Calculated properties

Crystal & Case & Functional & Remark & Zr-91 spin-dipolar hyperfine constant A$_{dip}$ (A∥ = A$_{iso}$ + 2A_dip) [MHz] \\
\hline
monoclinic ZrO$_{2}$ & N at the O position, charge 0, spin 1/2, on the O site with 3 Zr at a mean 2.09 Å, about C1 symmetry, nucleus: Zr with 6 O at 2.07 to 2.28 Å and 1 N at 2.12 Å, 2.12 Å from the atom with the most spin & PBEsol on HSE06 geometries & this charge is never the stable one; the isotropic part lacks core polarization & -1.67 \\